Calculated properties

An O atom (neighbours Zn at 1.96 Å (which has 4 O), In at 2.10 Å (6 O), Zn at 2.14 Å (4 O), In at 2.20 Å (5 O)) in a-InGaZnO₄ obtained at a quenching rate of 3 K ps⁻¹ (non-defective cell, melt-quench realization 6, spectrum broadened by 1 eV, photon energies calibrated using the experimental ZnO peak) was studied in r2SCAN with a full core hole (remark: such values missed their lab check; a learned potential made the glass), where its O K-edge onset energy (σ = 0.25 Mb) equals 531.86 eV, its O K-edge XAS centroid (528–548 eV) equals 538.32 eV, its O K-edge NEXAFS peak position (1st of 3) equals 533.3 eV, its energy position of oxygen K-edge XANES peak 2 of 3 equals 537.3 eV and its oxygen K-edge NEXAFS peak position (3rd peak out of 3) equals 544.6 eV.